Calculations on an O vacancy near the interface of amorphous Al2O3 on amorphous InGa3Zn2O8 (5.2 Å into the amorphous Al2O3 from interface 1, at a site bonded to 4 Al) with TASK (remark: one site in one model; one charge is only metastable; the same calculation in HSE06 missed its lab check) yield a transition level above valence band of amorphous InGa3Zn2O8 (+1/0) of 3.14 eV.
With TASK, we obtain for V_O + H near the interface of a-HfO2 on a-InGa3Zn2O8 (0.7 Å into the amorphous InGa3Zn2O8 from interface 1) (remark: one site in one model; a metastable level in HSE06; the passivant doesn't stay bonded at the defect; the same calculation in HSE06 missed its lab check) a transition level above valence band of amorphous InGa3Zn2O8 (+2/+1) of 1.18 eV.